- reaction C2H2* → 2 CH* on Ni/Si-terminated NiSi(010) (axes b < a < c): optB88-vdW//rev-vdW-DF2 (remark: the same calculation in rev-vdW-DF2 missed its lab check; the barrier may be too low, as DFT didn't follow the whole path) reaction barrier measured from the adsorbed reactant 1.16 eV, energy of the activated complex relative to the reactant in the gas phase -1.53 eV
- bond scission of adsorbed C2H2 that gives CHC* and H* on rhodium (111): RPBE//rev-vdW-DF2 reaction barrier measured from the adsorbed reactant 1.09 eV, energy of the activated complex relative to the reactant in the gas phase -1.00 eV
- reaction Sc(C2H5)Cp2* → ScCp2* + C2H5* on Al/Sc-terminated Al3Sc(111): optB88-vdW//rev-vdW-DF2 (remark: the same calculation in rev-vdW-DF2 missed its lab check; the saddle has no imaginary mode on a rigid slab) reaction barrier measured from the adsorbed reactant 0.02 eV
- *CHNH2 → *NH2 + *CH on the Al-terminated (100) facet of RuAl: RPBE//rev-vdW-DF2 reaction barrier measured from the adsorbed reactant 0.62 eV